First-principles data

compound; symmetry; method; result
Ga6CrLa2; Fm-3m, cubic; r²SCAN; largest magnetic moment from the spin density integrated over an atomic sphere 3.14 Bohr magnetons
V4TiZr; I-4m2, tetragonal; r²SCAN; "largest magnetic moment from the spin density integrated over an atomic sphere 0.71 Bohr magnetons; average spin splitting in the highest 1 eV of occupied states 0.058 eV; average spin splitting in the lowest 1 eV of unoccupied states 0.083 eV; maximum spin polarisation of the current 24 %; ΔE (lowest non-altermagnetic order minus lowest altermagnetic order) -0.4 meV per magnetic atom"
TcAg6Cl12; R-3, rhombohedral; r2SCAN+rVV10; largest magnetic moment from the spin density integrated over an atomic sphere 1.89 Bohr magnetons
CuH10P4O16; P-1, triclinic; r2SCAN+U+rVV10; largest magnetic moment from the spin density integrated over an atomic sphere 0.77 Bohr magnetons
Pt2PdFeO6; Cmmm, orthorhombic; r2SCAN+U; largest magnetic moment from the spin density integrated over an atomic sphere 3.54 Bohr magnetons
Rb2YPuTe4; P2/m; r2SCAN+rVV10; largest magnetic moment from the spin density integrated over an atomic sphere 4.96 Bohr magnetons
C4H12Cl4FeP; P6_3mc, hexagonal; r2SCAN+rVV10; "largest magnetic moment from the spin density integrated over an atomic sphere 3.78 Bohr magnetons; ΔE (lowest non-altermagnetic order minus lowest altermagnetic order) -4.2 meV per magnetic atom"
WYBa2O6; R-3m, rhombohedral; r2SCAN+U; largest magnetic moment from the spin density integrated over an atomic sphere 0.44 Bohr magnetons
Y5Mn2C7; Cmmm; r²SCAN; largest magnetic moment from the spin density integrated over an atomic sphere 2.60 Bohr magnetons
SrAl3CmO7; Cmm2; r²SCAN; "largest magnetic moment from the spin density integrated over an atomic sphere 6.41 Bohr magnetons; average spin splitting in the highest 1 eV of occupied states 0.006 eV; average spin splitting in the lowest 1 eV of unoccupied states 0.003 eV; ΔE (lowest non-altermagnetic order minus lowest altermagnetic order) -0.1 meV per magnetic atom"
NpBi2Na3S6; C2/m, monoclinic; r²SCAN; largest magnetic moment from the spin density integrated over an atomic sphere 3.66 Bohr magnetons
NiTiP2O8; R3, rhombohedral; r2SCAN+U; largest magnetic moment from the spin density integrated over an atomic sphere 1.76 Bohr magnetons
PdNiBi2O6; P2_1/c, monoclinic; r2SCAN+U; "largest magnetic moment from the spin density integrated over an atomic sphere 1.65 Bohr magnetons; ΔE (lowest non-altermagnetic order minus lowest altermagnetic order) -10 meV per magnetic atom"
GaTaFe2; Fm-3m, cubic; r²SCAN; largest magnetic moment from the spin density integrated over an atomic sphere 1.99 Bohr magnetons
FeSb3; Im-3, cubic; r²SCAN; "largest magnetic moment from the spin density integrated over an atomic sphere 1.70 Bohr magnetons; ΔE (lowest non-altermagnetic order minus lowest altermagnetic order) -20 meV per magnetic atom"
Fe2Ti13; P-1, triclinic; r²SCAN; largest magnetic moment from the spin density integrated over an atomic sphere 0.86 Bohr magnetons
ludwigite Ni5SnO10B2; -; r2SCAN+U; "largest magnetic moment from the spin density integrated over an atomic sphere 1.70 Bohr magnetons; average spin splitting in the highest 1 eV of occupied states 0.006 eV; average spin splitting in the lowest 1 eV of unoccupied states 0.003 eV; ΔE (lowest non-altermagnetic order minus lowest altermagnetic order) 0.6 meV per magnetic atom"
Cr3ScMg2Se8; R-3m, rhombohedral; r²SCAN; largest magnetic moment from the spin density integrated over an atomic sphere 2.95 Bohr magnetons
VZr6As2; P-62m, hexagonal; r²SCAN; largest magnetic moment from the spin density integrated over an atomic sphere 0.72 Bohr magnetons
CaMnO2; Pmmn; r2SCAN+U; largest magnetic moment from the spin density integrated over an atomic sphere 4.25 Bohr magnetons
AgFe(SeO4)2; C2/m; r2SCAN+U; largest magnetic moment from the spin density integrated over an atomic sphere 4.01 Bohr magnetons
Cu3Al2Se6O18; P2_1/c, monoclinic; r2SCAN+U; "largest magnetic moment from the spin density integrated over an atomic sphere 0.72 Bohr magnetons; average spin splitting in the highest 1 eV of occupied states 0.012 eV; average spin splitting in the lowest 1 eV of unoccupied states 0.003 eV; ΔE (lowest non-altermagnetic order minus lowest altermagnetic order) 0.0 meV per magnetic atom"
UO2At; Cmcm, orthorhombic; r2SCAN+rVV10; largest magnetic moment from the spin density integrated over an atomic sphere 0.88 Bohr magnetons
Rh5FeTi2; Pbam, orthorhombic; r²SCAN; "largest magnetic moment from the spin density integrated over an atomic sphere 3.32 Bohr magnetons; ΔE (lowest non-altermagnetic order minus lowest altermagnetic order) -26 meV per magnetic atom"